First-principles data

Mg5Zn2O7 (I4/mmm), -1.2% axial strain in the [001] direction | PBE | effective mass of electrons 0.30 m₀
SiGe (Pmma) | PBEsol (remark: doubtful) | effective mass of electrons 0.27 m₀
WMoSe2Te2 (P-6m2) | rev-vdW-DF2 | effective mass of electrons 0.69 m₀
LiICl2 (R-3m) | PBEsol | effective mass of electrons 1.28 m₀
LaYH6O6 (P-6), -2.4% (0001) biaxial strain | MS2 | effective mass of electrons 0.57 m₀
Pb2ZrHfO6 (P4mm) | PBE | effective mass of electrons 0.33 m₀
PtP2SnSe6 (C2), -0.5% axial strain in the [001] direction | rev-vdW-DF2 | effective mass of electrons 0.54 m₀
Ga2AlP3 (P3m1) | LDA | effective mass of electrons 0.35 m₀
ScAlO3 (scandium aluminate) (R32), uniaxial strain ∥ [0001]: +2.4%, transverse dimensions constant | optB88-vdW | effective mass of electrons 1.80 m₀
Ga2AlN3 (P63mc) | PW91 | effective mass of electrons 0.22 m₀
Mg2Cd2CaZnSe6 (Cm) | LDA | effective mass of electrons 0.14 m₀
SrPbTi2O6 (P4/mmm), +2.25% biaxial strain in the (001) plane | mBJ | effective mass of electrons 0.86 m₀
BaSe2 (barium diselenide) (I4/mmm) | PBEsol (remark: doubtful: it relaxed to a cell whose proportions differ from the given one's by over 8%) | effective mass of electrons 0.83 m₀
YGe2TaO6 (P4/mmm) | PBEsol | effective mass of electrons 0.24 m₀
Pb2ZrSnO6 (P4/mmm) | PBE | effective mass of electrons 0.29 m₀
Rb5AgTe3 (P-62m), pressurized to 4 GPa | LDA | effective mass of electrons 0.19 m₀